[HSE06 on r²SCAN+rVV10 geometries] polar orthorhombic ZrO2 (space group 29) with cation-site Bi at 6.25% and compensating O vacancies on 1.56% of the O sublattice, zero external stress, one special quasi-random Zr30Bi2O63 cell, domain-wall-free switching with interchange of the spacer and polar layers: calculated electronic band gap (at the transition state) = 3.95 eV
[HSE06 on r²SCAN+rVV10 geometries] m-phase ZrO2 (P21/c) with a titanium content of 6.25% of all cations, in-plane lattice fixed to the polar phase's (001) plane at -1% biaxial strain, most stable orientation of this phase, one Zr30Ti2O64 special quasirandom structure (remark: not checked against measurements): calculated electronic band gap (counting any defect levels) = 4.78 eV
[r²SCAN+rVV10] layered hexagonal Al0.75Sc0.25N doped with 16.7 cat% La, held flat, lattice-matched in plane to wurtzite (0001), biaxially strained by 0%, one SQS supercell (Al28Sc12La8N48) (remark: the same calculation in HSE06 missed its lab check): calculated electronic band gap (counting any defect levels) = 1.91 eV
[r²SCAN+rVV10] Lu- and Ta-codoped o-HfO2 (Pca2₁), Lu at 3.12% and Ta at 3.12% of the cation sublattice, no applied stress, one SQS realization with cell contents Hf30LuTaO64 (remark: not checked against measurements): calculated electronic band gap (counting any defect levels) = 4.19 eV
[DFT (PBEsol)] polar orthorhombic ZrO2 (space group 29) with cation-site Ca at 3.12% and compensating O vacancies on 1.56% of the O sublattice, (001) film, in-plane biaxial strain +1%, a single quasi-random Zr31CaO63 configuration (remark: not checked against measurements): calculated electronic band gap (counting any defect levels) = 3.48 eV
[HSE06 on r²SCAN+rVV10 geometries] monolayer ZrSe2 on a polar monolayer of α-In2Se3-type Ga2Se3, 1×1 on 1×1 cells, the polar layer strained to fit, the polar layer's dipole towards ZrSe2, which lies on its fourfold side (remark: not checked against measurements): calculated electronic band gap = 0.36 eV
[DFT (r2SCAN)] tetragonal (P42/nmc) ZrO2 with Al on 6.25% of the cation sites and Ta on 6.25% of the cation sites, clamped to the polar phase's (001) plane at 0% biaxial strain, in its own lowest orientation, one quasi-random Zr28Al2Ta2O64 cell (remark: not checked against measurements; the tetragonal cell is distorted, and is tetragonal only on average): calculated electronic band gap (counting any defect levels) = 4.38 eV
[hybrid DFT (HSE06)] wz-Al0.75Sc0.25N with a cation-site La concentration of 12.5%, no applied stress, one SQS realization with cell contents Al30Sc12La6N48 (remark: this method missed its lab check): calculated electronic band gap (counting any defect levels) = 3.57 eV
[hybrid DFT (HSE06)] wurtzite GaN with 25% Mg and 8.33% Mo on the cation sublattice, no applied stress, one SQS realization with cell contents Ga32Mg12Mo4N48 (remark: this method missed its lab check): calculated electronic band gap (counting any defect levels) = 1.39 eV
[DD-PBE0 on r²SCAN+rVV10 geometries] a (110) superlattice of rutile TiO2 and ZrO2, 2 and 1 cation planes in turn, stress-free, space group P-1 (remark: not checked against measurements; the rutile cell can't hold a distortion that may lower it): calculated electronic band gap = 3.70 eV
[optB86b-vdW] trilayer with WS2 outer layers and a MoS2 middle layer, arranged AbA CaC AcA starting from the lowest layer, site order bottom to top, uppercase = anion, coherently strained layers (remark: not checked against measurements): calculated electronic band gap = 1.12 eV
[HSE06 on r²SCAN+rVV10 geometries] Dy-substituted GaN in the zinc blende structure, with a Dy cation site fraction of 25%, no applied stress, one SQS realization with cell contents Ga36Dy12N48 (remark: this method missed its lab check; 4f levels left out): calculated electronic band gap (counting any defect levels) = 2.93 eV
[HSE06 on r²SCAN+rVV10 geometries] Sc:GaN (layered hexagonal, held planar, 25 cat.% Sc, full dopant columns along [0001]), Ga36Sc12N48 supercell, zero stress (remark: this method missed its lab check): calculated electronic band gap (counting any defect levels) = 2.71 eV
[HSE06 on r²SCAN+rVV10 geometries] polar orthorhombic Hf0.5Zr0.5O2 (space group 29) with cation-site Y at 6.25% and compensating O vacancies on 1.56% of the O sublattice, (001) film, in-plane biaxial strain -1%, a single quasi-random Hf15Zr15Y2O63 configuration (remark: not checked against measurements): calculated electronic band gap (counting any defect levels) = 4.91 eV
[HSE06 on r²SCAN+rVV10 geometries] cubic rocksalt (B1) ZnO with 16.7% cadmium substitution on the cation sublattice, no applied stress, one SQS realization with cell contents Zn40Cd8O48 (remark: this method missed its lab check): calculated electronic band gap (counting any defect levels) = 2.08 eV
[r²SCAN+rVV10] wurtzite GaN with Sr on 25% of the cation sites and Hf on 25% of the cation sites, stress-free, one quasi-random Ga24Sr12Hf12N48 cell (remark: the same calculation in HSE06 missed its lab check): calculated electronic band gap (counting any defect levels) = 1.31 eV